r²SCAN+rVV10 run on monoclinic Sr₆AuP₂N [P2₁/c], Au-197 Mossbauer data finished: quadrupolar splitting for Au = -5.86 mm/s, principal component of the electric field gradient at the gold site = -54.9 ×10²¹ V/m², asymmetry parameter of the electric field gradient at Au = 0.19
DFT-r2SCAN run on monoclinic CuIrTeO₆ [C2/c], Ir-193 Mossbauer data finished: quadrupolar splitting for Ir = 2.35 mm/s, principal component of the electric field gradient at the iridium site = 15.1 ×10²¹ V/m², asymmetry parameter of the electric field gradient at Ir = 0.18
DFT-r2SCAN run on Sr2RhIrGa4 [Amm2], 193Ir Mössbauer spectrum finished: quadrupolar splitting for Ir = 2.85 mm/s, principal component of the electric field gradient at the iridium site = 18.5 ×10²¹ V/m², asymmetry parameter of the electric field gradient at Ir = 0.04
DFT-r2SCAN run on tetragonal CsAuC₂ [P4/mmm], Au-197 Mossbauer data finished: quadrupolar splitting for Au = -10.86 mm/s, principal component of the electric field gradient at the gold site = -102 ×10²¹ V/m², asymmetry parameter of the electric field gradient at Au = 0.00
DFT-r2SCAN run on hexagonal AuZn₃ [P6₃/mmc], Au-197 Mossbauer data finished: quadrupolar splitting for Au = -0.18 mm/s
DFT-r2SCAN run on V3RhIr2 [P4/mmm], 193Ir Mössbauer spectrum finished: quadrupolar splitting for Ir = 1.26 mm/s, principal component of the electric field gradient at the iridium site = 8.15 ×10²¹ V/m², asymmetry parameter of the electric field gradient at Ir = 0.00
DFT-r2SCAN run on monoclinic Ca₃La₂Au₂ [C2/m], Au-197 Mossbauer data finished: quadrupolar splitting for Au = 2.31 mm/s, principal component of the electric field gradient at the gold site = 19.7 ×10²¹ V/m², asymmetry parameter of the electric field gradient at Au = 0.82
DFT-r2SCAN run on monoclinic CaAg₂Au [P2₁/c], Au-197 Mossbauer data finished: quadrupolar splitting for Au = -1.90 mm/s, principal component of the electric field gradient at the gold site = -16.9 ×10²¹ V/m², asymmetry parameter of the electric field gradient at Au = 0.59
DFT-r2SCAN run on tetragonal CrRh₉Ir₂ [P4/mmm], Ir-193 Mossbauer data finished: quadrupolar splitting for Ir = 0.07 mm/s
r²SCAN+rVV10 run on tetragonal Cs₂NaAuBr₆ [I4/mmm], Au-197 Mossbauer data finished: quadrupolar splitting for Au = -1.63 mm/s, principal component of the electric field gradient at the gold site = -15.4 ×10²¹ V/m², asymmetry parameter of the electric field gradient at Au = 0.00
DFT-r2SCAN run on hexagonal YCu₃Au₂ [P6/mmm], Au-197 Mossbauer data finished: quadrupolar splitting for Au = -1.50 mm/s, principal component of the electric field gradient at the gold site = -14.2 ×10²¹ V/m², asymmetry parameter of the electric field gradient at Au = 0.00
r²SCAN+rVV10 run on monoclinic AuAlSe₂ [P2₁/m], Au-197 Mossbauer data finished: quadrupolar splitting for Au = 3.78 mm/s, principal component of the electric field gradient at the gold site = 35.6 ×10²¹ V/m², asymmetry parameter of the electric field gradient at Au = 0.04